Computed values

According to HISS, Ni2PdPt3Sb6 (nickel palladium platinum antimonide) (space group R-3, #148) has a near-Fermi-level density of states (DOS, window half-width ≈ 0.4 eV) of 0.326 states/eV per atom and a ΔH_mix relative to NiPtSb2 (P-3m1) and PdPtSb2 (P-3m1) of 15.29 meV per atom. At the r2SCAN meta-GGA level, Sr2Fe2OS2Cl2 (space group I4/mmm) (-1% uniaxial strain along [001]) shows a lattice constant a of 4.243 Å, a length of lattice vector c of 19.22 Å, a mass density of 4.202 g/cc, a mean nearest-neighbor separation of 2.567 Å, a shortest S–neighbor distance in the first coordination shell of 2.663 Å and a distance from sulfur to the furthest atom in its first coordination sphere of 2.663 Å. At the PET-OMAD-S (machine-learned potential) level, ordered CdS0.75Te0.25 (space group Cm, #8) (-1% [100] uniaxial strain) shows a V/N of 26.8 Å3/atom. According to PET-OMat-S (machine-learned potential), Hf2GaN (space group P63/mmc) has a single-crystal elastic constant C44 of 110.7 GPa, a VRH Poisson's ratio of 0.246, a polycrystalline longitudinal sound velocity of 4.882 km s⁻¹, a polycrystalline transverse sound velocity of 2.835 km s⁻¹ and a ΘD (elastic) of 374.9 K. According to r2SCAN meta-GGA, TlScF6 (thallium scandium fluoride) (space group R-3, #148) (+1.2% [0001] uniaxial strain) has an average lateral strain of -0.865 %. At the HSE06 hybrid DFT level, intermetallic AuZn5 (space group P-62m, #189) ((0001)-plane biaxial strain: -0.5%) shows a lowest q = 0 optical phonon frequency ν_opt (minus sign if imaginary) of 85.95 cm^-1. According to DFT-LDA, SnHgS2 (tin mercury sulfide) (space group R3m, #160) has a directionally averaged hole effective mass (harmonic mean) of 0.618 m₀. At the GGA-PBEsol level, Li2TlAlSe4 (lithium thallium aluminum selenide) (space group I-4, #82) ((001)-plane biaxial strain: -3%) shows a static relative permittivity of 10.7. At the r2SCAN+D3(BJ) level, HgPtCl6 (mercury platinum chloride) (space group C2/m, #12) (remark: doubtful) shows a conduction-band effective mass of 1.38 m₀. According to GGA-PBEsol, intermetallic Pd8Ga (space group I4/mmm, #139) has a V/N of 14.4 Å3/atom. At the HSE06 hybrid DFT level, lanthanum(III) selenide (space group Pnma, #62) shows a V/N of 28.1 Å3/atom. At the r2SCAN meta-GGA level, Sc2InN3 (space group Immm) shows a lattice constant a of 3.238 Å, a b lattice parameter of 4.568 Å, a length of lattice vector c of 9.643 Å, a mass density of 5.747 g/cc, a mean nearest-neighbor separation of 2.244 Å and a shortest Sc–neighbor distance in the first coordination shell of 2.225 Å. According to PBEsol+SOC, NaCeOsH6 (space group F-43m) (at 8 GPa) has a largest on-site spin moment of 0.833 μ_B and a maximum absolute site-resolved orbital moment m_orb of 0.764 μ_B. At the HSE06 hybrid DFT level, SiGeN2O (space group P1) shows a computed band gap Eg of 5.17 eV. At the r2SCAN meta-GGA level, intermetallic HfPd5 (space group Cmmm, #65) shows a near-Fermi-level density of states (DOS, window half-width ≈ 0.2 eV) of 0.358 states/eV per atom. According to GGA-PBEsol, PbMg2SeTe2 (space group Cm, #8) has a directionally averaged hole effective mass (harmonic mean) of 0.606 m₀. According to SevenNet-l3i5+D3(BJ) (machine-learned potential), Mg3ZnO2S2 (space group C2, #5) has a V/N of 16.0 Å3/atom. At the r2SCAN meta-GGA level, intermetallic IrCu5 (space group R32, #155) shows a c-axis resistivity scaling figure of merit (ρ0λ) of 15.24 10⁻¹⁶ Ω m². According to rVV10, intermetallic RuNiCuGa (space group F-43m, #216) has a lowest q = 0 optical phonon frequency ν_opt (minus sign if imaginary) of 170.3 cm^-1. At the GGA-PBEsol level, HgAl2SeTe3 (space group P1, #1) (remark: doubtful) shows a conduction-band effective mass of 0.19 m₀. At the r2SCAN-L level, Y2Se2Te (space group P-3m1, #164) shows a V/N of 28.8 Å3/atom. According to optB88-vdW, Ta2Co (space group I4/mcm) (-2% biaxial strain in the (110) plane) (remark: doubtful: the average over energy may be far from the value at the Fermi level itself, and can even change the other way) has a near-Fermi-level density of states (DOS, window half-width ≈ 0.2 eV) of 0.824 states/eV per atom. According to r2SCAN meta-GGA, intermetallic SrAu5 (space group P6/mmm, #191) (lattice fixed to that of SrPt5) has a near-Fermi-level density of states (DOS, window half-width ≈ 0.2 eV) of 0.375 states/eV per atom, a directionally averaged bare plasma frequency of 5.955 eV, a Drude plasma frequency for light polarized in the basal plane of 4.755 eV, an ωp ∥ c of 7.822 eV, a ρ × λ (directional average) of 13.18 10⁻¹⁶ Ω m² and an in-plane ρλ product of 18.37 10⁻¹⁶ Ω m². At the MACE-MPA-0 (machine-learned potential) level, In4BiSb3 (space group I4mm) (at 1 GPa) shows a V/N of 29.9 Å3/atom. According to PET-MAD-S 1.6 (machine-learned potential), intermetallic BaAgZnAl2 (space group Imm2, #44) (remark: without LO-TO splitting) has a highest phonon wavenumber at q = 0 (without LO–TO splitting) of 282 cm^-1. According to r2SCAN+D3(BJ), CdI2-type vanadium ditelluride has a magnetic moment of 0.41 μB per atom. According to GGA-PBEsol, Sn2Ge3Se2Te3 (space group R3m) has a heat of formation of -0.22 eV atom⁻¹. At the r2SCAN+D3(BJ)-ATM level, CrVO4-type indium vanadate shows a computed band gap Eg of 3.60 eV. At the GGA-PBEsol level, CsRbBr2F2 (space group I4mm, #107) shows an arithmetic mean of the Voigt and Reuss shear moduli of 7.62 GPa, a Hill-averaged Young's modulus of 20.32 GPa, a single-crystal elastic constant C11 of 27.42 GPa, a single-crystal elastic constant C12 of 12.73 GPa and a single-crystal elastic constant C13 of 12.97 GPa. According to GGA-PBEsol, BaPdPbSi2 (space group I4mm) (remark: without LO-TO splitting) has a highest phonon wavenumber at q = 0 (without LO–TO splitting) of 272 cm^-1. According to r2SCAN meta-GGA, Li2MgCdN2 (lithium magnesium cadmium nitride) (space group R3m, #160) has a V/N of 11.3 Å3/atom. At the MACE-MPA-0+D3(BJ) (machine-learned potential) level, CsLi2Sb (cesium lithium antimonide) (space group R-3m, #166) shows a bulk modulus B0 of 21 GPa.